DFT results

Within ωB97M-V//ωB97X-D3(BJ), rearranged GeOBr⁺ → GeO⁺ + Br (gas phase) (remark: not checked against measurements) is found to have a dissociation energy at 0 K of 2.76 eV.
the gas-phase dissociation InOF⁻ → InF⁻ + O was studied in ωB97M-V//ωB97X-D3(BJ) (remark: not checked against measurements), where its dissociation energy at 0 K equals 3.75 eV.
the gas-phase dissociation IrCl2⁺ → IrCl⁺ + Cl was studied in ωB97M-V//ωB97X-D3(BJ) (remark: not checked against measurements), where its dissociation energy at 0 K equals 2.87 eV.
the reaction CFBr⁺(g) → CBr(g) + F⁺(g) was studied in ωB97M-V//ωB97X-D3(BJ) (remark: not checked against measurements), where its dissociation energy at 0 K equals 12.66 eV.
the gas-phase dissociation RhCp(CO)(N2)⁻ (in loosely held pieces) → Rh(CO)(N2) + Cp⁻ was studied in ωB97M-V//ωB97X-D3(BJ) (remark: not checked against measurements), where its dissociation energy at 0 K equals 1.86 eV.
Within ωB97M-V//ωB97X-D3(BJ), the gas-phase dissociation HfF2(NMe2)⁻ → HfF2 + NMe2⁻ (remark: not checked against measurements; the spin-orbit correction may lower a closed shell slightly too much) is found to have a dissociation energy at 0 K of 4.06 eV.
Within ωB97M-V//ωB97X-D3(BJ), the unimolecular decomposition of the free CdO cation to O + Cd⁺ (remark: not checked against measurements) is found to have a dissociation energy at 0 K of 1.22 eV.
Within ωB97M-V//ωB97X-D3(BJ), the reaction PtOCl⁺(g) → PtCl(g) + O⁺(g) (remark: not checked against measurements) is found to have a dissociation energy at 0 K of 6.86 eV.
the reaction CF3CH2I⁺(g) → CF3CH2(g) + I⁺(g) (parent molecule: 1,1,1-trifluoro-2-iodoethane) was studied in ωB97M-V//ωB97X-D3(BJ) (remark: not checked against measurements), where its dissociation energy at 0 K equals 2.84 eV.
the gas-phase dissociation Mo(NtBu)(NMe2)2⁻ → Mo(NMe2)2 + NtBu⁻ was studied in ωB97M-V//ωB97X-D3(BJ) (remark: not checked against measurements; the double hybrid and the other functionals disagree), where its dissociation energy at 0 K equals 4.97 eV.
the gas-phase dissociation Ir(MeCp)(C2H4)⁺ → Ir(MeCp) + C2H4⁺ was studied in ωB97M-V//ωB97X-D3(BJ) (remark: not checked against measurements), where its dissociation energy at 0 K equals 6.52 eV.
Within ωB97M-V//ωB97X-D3(BJ), the reaction AsOBr3⁺(g) → AsBr3(g) + O⁺(g) (remark: not checked against measurements) is found to have a dissociation energy at 0 K of 6.59 eV.
the gas-phase dissociation Ti(OMe)3⁺ → Ti(OMe)2 + OCH3⁺ (rearranged) was studied in ωB97M-V//ωB97X-D3(BJ) (remark: not checked against measurements), where its dissociation energy at 0 K equals 4.95 eV.
the gas-phase dissociation TiCl2(NEtMe)⁻ → TiCl2 + NEtMe⁻ was studied in ωB97M-V//ωB97X-D3(BJ) (remark: not checked against measurements), where its dissociation energy at 0 K equals 4.06 eV.
Within ωB97M-V//ωB97X-D3(BJ), the gas-phase dissociation Al(SiH3)Cl⁺ → AlCl⁺ + SiH3 (remark: not checked against measurements) is found to have a dissociation energy at 0 K of 3.48 eV.
Within ωB97M-V//ωB97X-D3(BJ), the gas-phase dissociation Mg(NH2)(OtBu)⁻ → Mg(NH2) + OtBu⁻ (remark: not checked against measurements) is found to have a dissociation energy at 0 K of 2.64 eV.